{"formula": "interstitial O in a stack of orthorhombic Hf0.5Zr0.5O2 between TiN(111) electrodes", "case": "2.6 Å inside the electrode from interface 1, 6.3×10¹³ per cm²", "xc": "r2SCAN meta-GGA", "remark": "one site in one model; only metastable here; the oxide holds a little charge at the Fermi level; only its sign was checked against measurements", "ΔSBH for electrons (positive = increase in effective work function) [eV]": -0.01}
{"formula": "N_O substitution in the TiN(001)/amorphous Al2O3/TiN(001) sandwich", "case": "2.1 Å from the electrode's outer plane at interface 1, at a site bonded to 3 Al + 1 Ti, 8.6×10¹³ per cm²", "xc": "HSE06 hybrid DFT", "remark": "one site in one model; includes a wider rearrangement of the stack; only its sign was checked against measurements", "ΔSBH for electrons (positive = increase in effective work function) [eV]": 0.18}
{"formula": "F_O in the TiN(001)/a-Ta2O5/TiN(001) stack with 5.2 excess O per nm²", "case": "2.0 Å from the electrode's outer plane at interface 1, at a site bonded to 1 Ta + 1 Ti, 8.6×10¹³ per cm²", "xc": "LAK", "remark": "one site in one model; only its sign was checked against measurements", "ΔSBH for electrons (positive = increase in effective work function) [eV]": -0.07}
{"formula": "Al on Mo's site in a stack of amorphous Al2O3 between Mo(110) electrodes", "case": "in the electrode's outer plane at interface 1, at a site bonded to 3 Al + 10 Mo, 8.9×10¹³ per cm²", "xc": "r2SCAN meta-GGA", "remark": "one site in one model; only its sign was checked against measurements", "ΔSBH for electrons (positive = increase in effective work function) [eV]": -0.21}
{"formula": "O substituting for N in a TiN(001)/monoclinic HfO2(010)/TiN(001) stack", "case": "4.2 Å inside the electrode from interface 2, at a site bonded to 6 Ti, 9.4×10¹³ per cm²", "xc": "r2SCAN meta-GGA", "remark": "one site in one model; only its sign was checked against measurements", "ΔSBH for electrons (positive = increase in effective work function) [eV]": 0.01}
{"formula": "interstitial O in a stack with an a-Al2O3 dielectric and W(110) top and bottom electrodes", "case": "2.2 Å from the electrode's outer plane at interface 1, 8.8×10¹³ per cm²", "xc": "r2SCAN meta-GGA", "remark": "one site in one model; another form of the defect shifts it differently; includes a wider rearrangement of the stack; only its sign was checked against measurements", "ΔSBH for electrons (positive = increase in effective work function) [eV]": 0.45}
{"formula": "interstitial F in a stack of amorphous HfO2 between Pt(111) electrodes", "case": "1.9 Å from the electrode's outer plane at interface 1, 9.9×10¹³ per cm²", "xc": "LAK", "remark": "one site in one model; only metastable here; run without spin; only its sign was checked against measurements", "ΔSBH for electrons (positive = increase in effective work function) [eV]": 0.07}
{"formula": "C on O's site in a stack of amorphous HfO2 between TaN(001) electrodes with 4.8 more O per nm²", "case": "2.0 Å from the electrode's outer plane at interface 1, at a site bonded to 2 Hf + 1 Ta, 8.0×10¹³ per cm²", "xc": "r2SCAN meta-GGA", "remark": "one site in one model; only its sign was checked against measurements", "ΔSBH for electrons (positive = increase in effective work function) [eV]": 0.07}
{"formula": "interstitial N in a heterostructure of amorphous SiO2 between TaN(001) electrodes carrying 4.0 extra O per square nanometre", "case": "2.0 Å from the electrode's outer plane at interface 1, 8.0×10¹³ per cm²", "xc": "r2SCAN meta-GGA", "remark": "one site in one model; includes a wider rearrangement of the stack; another form of the defect shifts it differently; only its sign was checked against measurements", "ΔSBH for electrons (positive = increase in effective work function) [eV]": 0.33}
{"formula": "an O vacancy in a stack of amorphous SiO2 between Mo(110) electrodes with 1.8 more O per nm²", "case": "3.6 Å from the electrode's outer plane at interface 1, in the amorphous SiO2, at a site bonded to 2 Si, 8.9×10¹³ per cm²", "xc": "r2SCAN meta-GGA", "remark": "one site in one model; includes a wider rearrangement of the stack; only its sign was checked against measurements", "ΔSBH for electrons (positive = increase in effective work function) [eV]": -0.06}
{"formula": "Y on Hf's site in a stack of monoclinic HfO2(001) between Ti3AlC(001) electrodes", "case": "2.9 Å from the electrode's outer plane at interface 1, at a site bonded to 6 O, 7.5×10¹³ per cm²", "xc": "HSE06 hybrid DFT", "remark": "one site in one model; run without spin; only its sign was checked against measurements", "ΔSBH for electrons (positive = increase in effective work function) [eV]": 0.14}
{"formula": "Cl on N's site in a stack of monoclinic ZrO2(010) between TiN(001) electrodes with 5.5 more O per nm²", "case": "in the electrode's outer plane at interface 1, at a site bonded to 5 Ti, 9.2×10¹³ per cm²", "xc": "LAK", "remark": "one site in one model; includes a wider rearrangement of the stack; another form of the defect shifts it differently; only its sign was checked against measurements", "ΔSBH for electrons (positive = increase in effective work function) [eV]": -0.09}
{"formula": "oxygen vacancy in TiN(001)/a-SiO2/TiN(001) stack with 1.7 extra O atoms per nm²", "case": "1.9 Å from the electrode's outer plane at interface 2, at a site bonded to 1 Si + 1 Ti, 8.6×10¹³ per cm²", "xc": "HSE06 hybrid DFT", "remark": "one site in one model; only its sign was checked against measurements", "ΔSBH for electrons (positive = increase in effective work function) [eV]": 0.22}
{"formula": "interstitial N in a stack of monoclinic HfO2(001) between TaC(001) electrodes", "case": "2.0 Å from the electrode's outer plane at interface 1, 7.5×10¹³ per cm²", "xc": "r2SCAN meta-GGA", "remark": "one site in one model; the defect moves or rebonds away from this site; another form of the defect shifts it differently; only its sign was checked against measurements", "ΔSBH for electrons (positive = increase in effective work function) [eV]": 0.41}
{"formula": "Nb replacing Hf in amorphous HfO2 between ruthenium (0001) electrodes", "case": "2.5 Å from the electrode's outer plane at interface 1, at a site bonded to 5 O + 3 Ru, 10.5×10¹³ per cm²", "xc": "LAK", "remark": "one site in one model; only its sign was checked against measurements", "ΔSBH for electrons (positive = increase in effective work function) [eV]": 0.14}
{"formula": "Al on W's site in a stack of orthorhombic Hf0.5Zr0.5O2 between W(001) electrodes with 6.0 more O per nm²", "case": "in the electrode's outer plane at interface 1, at a site bonded to 2 O + 6 W, 7.5×10¹³ per cm²", "xc": "DFT (PBEsol)", "remark": "one site in one model; only its sign was checked against measurements", "ΔSBH for electrons (positive = increase in effective work function) [eV]": -0.11}
{"formula": "interstitial H in a stack with an a-SiO2 dielectric and Pt(111) top and bottom electrodes", "case": "1.7 Å from the electrode's outer plane at interface 1, 9.9×10¹³ per cm²", "xc": "HSE06 hybrid DFT", "remark": "one site in one model; run without spin; only its sign was checked against measurements", "ΔSBH for electrons (positive = increase in effective work function) [eV]": -0.02}
{"formula": "Si_Al substitution in the TaN(001)/amorphous Al2O3/TaN(001) sandwich containing 4.8 extra O per nm²", "case": "2.9 Å from the electrode's outer plane at interface 1, at a site bonded to 4 O, 8.0×10¹³ per cm²", "xc": "HSE06 hybrid DFT", "remark": "one site in one model; includes a wider rearrangement of the stack; only its sign was checked against measurements", "ΔSBH for electrons (positive = increase in effective work function) [eV]": -0.34}
{"formula": "interstitial O in a stack with an a-Al2O3 dielectric and Pt(111) top and bottom electrodes", "case": "3.9 Å inside the electrode from interface 1, 9.9×10¹³ per cm²", "xc": "r2SCAN meta-GGA", "remark": "one site in one model; includes a wider rearrangement of the stack; another form of the defect shifts it differently; only its sign was checked against measurements", "ΔSBH for electrons (positive = increase in effective work function) [eV]": 0.11}
{"formula": "an O vacancy in a stack of monoclinic HfO2(010) between Mo(110) electrodes", "case": "4.0 Å from the electrode's outer plane at interface 1, in the monoclinic HfO2, at a site bonded to 4 Hf, 9.4×10¹³ per cm²", "xc": "r2SCAN meta-GGA", "remark": "one site in one model; only its sign was checked against measurements", "ΔSBH for electrons (positive = increase in effective work function) [eV]": 0.00}
{"formula": "interstitial O in a stack of amorphous HfO2 and amorphous SiO2 between TiN(001) electrodes with 1.7 more O per nm²", "case": "3.2 Å inside the electrode from interface 1 (with the amorphous HfO2), 8.6×10¹³ per cm²", "xc": "HSE06 hybrid DFT", "remark": "one site in one model; only its sign was checked against measurements", "ΔSBH for electrons (positive = increase in effective work function) [eV]": -0.03}